- the gas-phase dissociative ionization e⁻ + GeBrI → GeBr + I⁺ + 2 e⁻: PBE0-D3(BJ)//ωB97X-D3(BJ) (remark: not checked against measurements) 0 K thermochemical threshold energy 13.16 eV
- gas-phase dissociative ionization e⁻ + ZrCpH2 → ZrCpH + H⁺ + 2 e⁻: ωB97M-V//ωB97X-D3(BJ) (remark: not checked against measurements) 0 K thermochemical threshold energy 16.49 eV
- gas-phase dissociative ionization e⁻ + n-Si4H10 → SiH3SiH2SiH2SiH2 + H⁺ + 2 e⁻, parent molecule: tetrasilane: PBE0-D3(BJ)//ωB97X-D3(BJ) (remark: not checked against measurements) 0 K thermochemical threshold energy 17.19 eV
- gas-phase dissociative electron attachment e⁻ + MoCp(OH) → Mo(OH) + Cp⁻: r²SCAN-D4//ωB97X-D3(BJ) (remark: not checked against measurements) 0 K thermochemical threshold energy 2.09 eV
- CHF2CF⁻ formation by electron attachment to gas-phase CHF2CF2 with loss of a neutral fluorine atom, parent molecule: 1,1,2,2-tetrafluoroethyl radical: CCSD(T)//ωB97X-D3(BJ) (remark: not checked against measurements) 0 K thermochemical threshold energy 3.25 eV
- electron-impact fragmentation of Nb(O)H gas into the cation NbO⁺ and the atomic anion H⁻: B2GP-PLYP-D3(BJ)//ωB97X-D3(BJ) (remark: not checked against measurements) 0 K thermochemical threshold energy 9.26 eV
- gas-phase dissociative electron attachment e⁻ + BMeCl → BCl⁻ + CH3: r²SCAN-D4//ωB97X-D3(BJ) (remark: not checked against measurements) 0 K thermochemical threshold energy 2.79 eV
- the gas-phase ion-pair formation e⁻ + CF3C≡CF → CF3⁺ + C2F⁻ + e⁻, parent molecule: tetrafluoropropyne: CCSD(T)//ωB97X-D3(BJ) (remark: not checked against measurements) 0 K thermochemical threshold energy 11.19 eV
- polar dissociation of an isolated WF5(OH) molecule to WF5⁺ and OH⁻ by electron impact: r²SCAN-D4//ωB97X-D3(BJ) (remark: not checked against measurements) 0 K thermochemical threshold energy 11.48 eV
- the gas-phase dissociative ionization e⁻ + ReO3Br → ReO2Br + O⁺ + 2 e⁻: CCSD(T)//ωB97X-D3(BJ) (remark: not checked against measurements; some of this molecule's thresholds have a large triples correction) 0 K thermochemical threshold energy 19.43 eV
- gas-phase dissociative ionization e⁻ + TiCpBr → TiBr⁺ + Cp + 2 e⁻: CCSD(T)//ωB97X-D3(BJ) (remark: not checked against measurements) 0 K thermochemical threshold energy 11.90 eV
- the gas-phase dissociative ionization e⁻ + GaMe2(OH2) → GaMe2⁺ + H2O + 2 e⁻: CCSD(T)//ωB97X-D3(BJ) (remark: not checked against measurements) 0 K thermochemical threshold energy 6.25 eV
- BHF⁻ formation by electron attachment to gas-phase BH2F with loss of a neutral hydrogen atom: PBE0-D3(BJ)//ωB97X-D3(BJ) (remark: not checked against measurements) 0 K thermochemical threshold energy 4.09 eV
- reaction WO2Br(g) + e⁻ → WO2⁺(g) + Br(g) + 2e⁻: CCSD(T)//ωB97X-D3(BJ) (remark: not checked against measurements; some of this molecule's thresholds have a large triples correction) 0 K thermochemical threshold energy 12.80 eV
- dissociative electron capture by gaseous CF3CF2CH3 to give CH3CFCF3 + F⁻, parent molecule: 1,1,1,2,2-pentafluoropropane: ωB97M-V//ωB97X-D3(BJ) (remark: not checked against measurements) 0 K thermochemical threshold energy 1.76 eV
- the gas-phase ion-pair formation e⁻ + SiMe2(OiPr) → SiMe(OiPr)⁺ + CH3⁻ + e⁻: PBE0-D3(BJ)//ωB97X-D3(BJ) (remark: not checked against measurements) 0 K thermochemical threshold energy 9.96 eV